compound  space group  method  ΔH_f [eV/atom]
NbAu3  Pmmn  optB88-vdW  -0.10